Al impurity replacing Hf at the 180° DW on (010) in the polar o-phase (Pca2_1) of HfO₂, with the tetragonal pattern kept and the polar layers in register, at +1% biaxial strain across the polar axis, charge -1, defect at (0, 0, 0) of the non-polar parent's cell, one defect per 53 Å² of wall, wall moving with oxygen staying in its cation tetrahedron by r2SCAN on r2SCAN+rVV10 geometries (remark: not checked against measurements) → barrier for the same area of wall without the defect 0.330 eV